Computed values

According to r2SCAN meta-GGA, δ-TaN has a Raman scattering efficiency of the most intense mode of 0 ×10⁻⁹ per cm per sr and a total Raman scattering efficiency of 0 ×10⁻⁹ per cm per sr. At the r2SCAN meta-GGA level, L12 Pd3Sn (Pm-3m) shows a Raman scattering efficiency of the most intense mode of 0 ×10⁻⁹ per cm per sr and a total Raman scattering efficiency of 0 ×10⁻⁹ per cm per sr.